Simulation summary

Formula	Symmetry	System	Functional	Remark	Result	experiment
alpha-quartz-type AlPO$_{4}$	-	-	HSE06	-	calculated band gap E$_{g}$ 7.7 eV	AlPO4 (phase not stated): optical gap 8.1 eV
NbO(PO4)	P4/n	-	r²SCAN	-	E$_{f}$ -2.7 eV atom⁻¹	-
Be$_{3}$ZnTe$_{4}$	P$\bar{4}$3m	temperature: 300, mass of: Zn, mass: 9.0	Boltzmann equation in r²SCAN, with Zn's mass set to 9	-	directionally averaged κ$_{L}$ at 300 K from the r2SCAN phonon BTE with one element's mass altered 39.12 W/(m·K); phonon thermal conductivity κ$_{ph}$ in the highest-κ direction at 300 K, from the Boltzmann equation with r2SCAN and a modified mass for one element 39.12 W/(m·K); lattice thermal conductivity along the least conductive direction at 300 K (BTE, r2SCAN, one element's atomic mass modified) 39.12 W/(m·K); lattice thermal conductivity anisotropy κ$_{max}$/κ$_{min}$ at 300 K with one element's mass changed (BTE, r2SCAN) 1.00; isotopically pure average lattice thermal conductivity at 300 K (r2SCAN, BTE, one element's mass changed) 52.89 W/(m·K); mean relative phonon linewidth at 300 K (BTE, r2SCAN, one element's mass changed) 0.40 %	-
RhScGe	Pnma	(100) facet	r²SCAN	-	surface formation energy 1.8 J m-2	-
Hg$_{2}$Ge$_{2}$AsP$_{3}$	C2	-	r²SCAN+rVV10	-	E$_{f}$ 0.0 eV atom⁻¹	-
Ta$_{4}$GeB	P4/mcc	(100) facet	r²SCAN	-	work function 4.5 eV	-
Rb$_{4}$P$_{2}$Se$_{9}$	C2/c	-	derived from AMSET without the carriers' screening of phonons (r²SCAN's bands fitted to HSE06's, with spin-orbit coupling), and from the phonons' Boltzmann equation (r²SCAN+rVV10)	-	figure of merit zT at 600 K and optimal hole doping, with κ$_{l}$ scaled from its 300 K value 0.071	-
Ni$_{2}$AcGe$_{2}$	C2/c	-	r²SCAN	-	magnetic moment per atom 0.0 Bohr magnetons per atom	-
Ga$_{2}$Sr$_{2}$S$_{5}$	P$\bar{3}$m1	-	TASK	-	calculated TASK band gap indirectness (E$_{dir}$ − E$_{g}$) 0.00 eV	-
AgHg2AlTe4	I-42m	-	r²SCAN	-	E$_{f}$ -0.3 eV atom⁻¹	-
Y$_{5}$Gd$_{3}$O$_{12}$	P1	-	r²SCAN	-	shear modulus 63 GPa; modulus of elasticity in tension 165 GPa	-
ZnLa$_{2}$O$_{4}$	Cmce	-	HSEsol	-	calculated band gap E$_{g}$ 3.2 eV	-
ternary skutterudite Ge$_{3}$Ir$_{2}$S$_{3}$	R$\bar{3}$	-	HSE06	-	calculated smallest valence-to-conduction band separation at the same k-point 1.83 eV	-
Sn$_{2}$Te$_{5}$	C2/m	-	r²SCAN	-	volume 33 Å^3/atom	-
Rb$_{2}$TeO$_{3}$	C2/m	-	HSE06	-	calculated smallest valence-to-conduction band separation at the same k-point 4.97 eV; calculated E$_{g}$ (with SOC) 4.83 eV; crystal density 3.98 g/cc; E$_{compound}$ − E$_{competing}$ phases 10 meV/atom	-
Ba2CuSn3	Fmmm	-	r²SCAN+rVV10	-	volume 32 Å^3/atom	-
cubic InAgCs$_{2}$Cl$_{6}$	-	(111) facet	r²SCAN	may be polar	surface formation energy 0.4 J m-2	-
CoTi3Se6	R-3	-	r²SCAN	-	volume 20 Å^3/atom	-
VSnO$_{4}$	Cmmm	-	r²SCAN+U	-	minimum optical vibrational frequency 108 cm⁻¹	-
Hg4ZnTe5	R3m	-	Boltzmann equation in r²SCAN+rVV10	-	r2SCAN Boltzmann-equation mean phonon linewidth relative to frequency at 300 K 9.24 %	-
Sc4Ni2C5	Pmm2	-	r²SCAN	-	root-mean-square band velocity at E$_{F}$ 4.10 10⁵ m/s; plasma frequency along the a axis 4.42 eV; intraband plasma frequency for b-axis polarisation 0.99 eV; c-axis plasma frequency 1.75 eV	-
Ga$_{4}$CdAs$_{4}$S	Cm	-	r²SCAN+rVV10	-	calculated band gap E$_{g}$ 1.0 eV	-
SnY$_{4}$N$_{3}$	P6$_{3}$/mmc	-	HSE06	-	calculated band gap E$_{g}$ 0.0 eV	-
Ca2Cu(PO4)2	P-1	-	r²SCAN+U+rVV10	the magnetic order is undecided	magnetic moment per atom 0.1 Bohr magnetons per atom	-